compound & space group & case & method & remark & result & measured \\
\hline
AuBe$_5$ & F$\bar{4}$3m & - & DFT (PBEsol) & - & Poisson's ratio (Hill average) 0.167; longitudinal speed of sound in a polycrystal 6.608 km/s; transverse speed of sound in a polycrystal 4.180 km/s; elastic Debye temperature 650.2 K & - \\
MgGe$_2$SnO$_5$ & P3m1 & - & rev-vdW-DF2 & - & lattice constant a 3.220 Å; lattice constant c 14.99 Å; density 4.545 g/cm³; mean distance to the nearest neighbour 2.038 Å & - \\
Ga$_8$Zr & I4/mmm & - & DFT (PBE) & - & lattice constant a 9.139 Å; lattice constant c 3.942 Å; density 6.548 g/cm³; mean distance to the nearest neighbour 2.900 Å & - \\
K$_2$SiF$_6$ & Fm$\bar{3}$m & - & DFT-LDA & - & lowest optical phonon at the zone centre (negative if imaginary) 80.33 cm⁻¹; mean electronic relative permittivity 2.022; long-wavelength refractive index (mean over directions) 1.422; birefringence (extraordinary less ordinary index) 0.000 & refractive index = 1.3391 (I1_1 type, at 589 nm) \\
InSc$_5$N$_6$ & P2/m & +1% strain applied along the [010] axis & MACE-MPA-0 (machine-learned potential) & - & volume 11.8 Å³/atom & - \\
BaCaSn2O6 & P4/mmm & - & DFT (PBE) & - & formation energy -2.06 eV/atom & - \\
HfTaGe2 & P4/mmm & - & DFT-LDA & - & density of states within about 0.2 eV of the Fermi level 0.486 states/eV per atom; mean Fermi velocity 5.109 10⁵ m/s; shear modulus (Hill average) 66.80 GPa; Young's modulus (Hill average) 175.1 GPa; elastic constant C11 241.1 GPa; elastic constant C12 180.1 GPa & - \\
GaInO$_3$ & R32 & +2.4% biaxial strain parallel to (0001) & PET-OMat-S (machine-learned potential) & - & energy relative to the unstrained cell 13.31 meV/atom; mean in-plane stress, positive in tension 7.657 GPa & - \\
Mg2HfGeO6 & R3 & - & MACE-MPA-0 (machine-learned potential) & without LO-TO splitting & highest zone-center phonon frequency 666 cm-1 & - \\
ZrTiBa$_2$O$_6$ & P4/mmm & - & DFT-LDA & - & computed smallest direct gap 2.259 eV & - \\
GaP & F$\bar{4}$3m & using the InP cell parameters & r2SCAN meta-GGA & - & Poisson's ratio (Hill average) -0.049; longitudinal speed of sound in a polycrystal 4.717 km/s; transverse speed of sound in a polycrystal 3.413 km/s; elastic Debye temperature 371.8 K & unstrained GaP (zincblende, F-43m): Poisson's ratio = 0.307, Debye temperature = 468 K \\
TiGeO$_4$ & Cmmm & using the HfGeO$_4$ cell parameters & GW (G0W0 from PBEsol) & - & computed smallest direct gap 2.299 eV & - \\
Sc$_2$YN$_3$ & C2/m & +2% biaxial strain parallel to (100) & r2SCAN meta-GGA & - & computed smallest direct gap 0.917 eV & - \\
GeSi$_{11}$ & Pmm2 & +1% strain applied along the [010] axis & DFT (PBEsol) & - & mean electron effective mass 0.26 m_e & - \\
ZrTiN$_2$ & P$\bar{6}$m2 & +2% biaxial strain parallel to (10$\bar{1}$0) & DFT-LDA & - & computed band gap 0.00 eV & - \\
La$_3$Cs$_3$Si$_2$I$_4$ & Cc & +1% biaxial strain parallel to (001) & DFT (PBE) & - & computed smallest direct gap 0.639 eV & - \\